{"compound": "the gas-phase dissociative electron attachment e⁻ + SF2Cl → SF2 + Cl⁻", "method": "ωB97M-V//ωB97X-D3(BJ)", "remark": "not checked against measurements", "thermochemical threshold energy at 0 K [eV]": -2.52}
{"compound": "electron-induced heterolytic cleavage of gas-phase Rh(SiH₃) into the Rh cation and the SiH₃ anion", "method": "PBE0-D3(BJ)//ωB97X-D3(BJ)", "remark": "not checked against measurements; an atom's spin-orbit lowering may be too small", "thermochemical threshold energy at 0 K [eV]": 9.00}
{"compound": "gas-phase dissociative electron attachment e⁻ + GeCl3(OtBu) → GeCl3 + OtBu⁻", "method": "PBE0-D3(BJ)//ωB97X-D3(BJ)", "remark": "not checked against measurements", "thermochemical threshold energy at 0 K [eV]": 1.83}
{"compound": "gas-phase ion-pair dissociation e⁻ + AsOCl → AsO⁺ + Cl⁻ + e⁻", "method": "r2SCAN-D4//ωB97X-D3(BJ)", "remark": "not checked against measurements", "thermochemical threshold energy at 0 K [eV]": 8.48}
{"compound": "the gas-phase dissociative electron attachment e⁻ + Ti(SH)2 → Ti(SH)⁻ + SH", "method": "ωB97M-V//ωB97X-D3(BJ)", "remark": "not checked against measurements", "thermochemical threshold energy at 0 K [eV]": 2.65}
{"compound": "the gas-phase dissociative ionization e⁻ + In(OH2) → In + H2O⁺ + 2 e⁻", "method": "r2SCAN-D4//ωB97X-D3(BJ)", "remark": "not checked against measurements", "thermochemical threshold energy at 0 K [eV]": 12.52}
{"compound": "gas-phase dissociative electron attachment e⁻ + Ga(C5Me5)Me2 → GaMe2 + C5Me5⁻", "method": "B2GP-PLYP-D3(BJ)//ωB97X-D3(BJ)", "remark": "not checked against measurements", "thermochemical threshold energy at 0 K [eV]": 1.56}
{"compound": "gas-phase ion-pair formation e⁻ + Hf(OMe)4(CO) → Hf(OMe)3(CO)⁺ + OCH3⁻ + e⁻", "method": "B2GP-PLYP-D3(BJ)//ωB97X-D3(BJ)", "remark": "not checked against measurements", "thermochemical threshold energy at 0 K [eV]": 8.48}
{"compound": "the gas-phase dissociative electron attachment e⁻ + RuMeF2 → RuF2⁻ + CH3", "method": "B2GP-PLYP-D3(BJ)//ωB97X-D3(BJ)", "remark": "not checked against measurements", "thermochemical threshold energy at 0 K [eV]": -0.03}
{"compound": "gas-phase dissociative ionization e⁻ + BH(NMe3) → B(NMe3) + H⁺ + 2 e⁻", "method": "PBE0-D3(BJ)//ωB97X-D3(BJ)", "remark": "not checked against measurements; a ground state's spin is unsure", "thermochemical threshold energy at 0 K [eV]": 17.10}
{"compound": "the gas-phase dissociative electron attachment e⁻ + CFI3 → CFI2⁻ + I", "method": "r2SCAN-D4//ωB97X-D3(BJ)", "remark": "not checked against measurements", "thermochemical threshold energy at 0 K [eV]": -0.85}
{"compound": "the gas-phase dissociative ionization e⁻ + TaF2 → TaF⁺ + F + 2 e⁻", "method": "B2GP-PLYP-D3(BJ)//ωB97X-D3(BJ)", "remark": "not checked against measurements; a ground state's spin is unsure", "thermochemical threshold energy at 0 K [eV]": 14.18}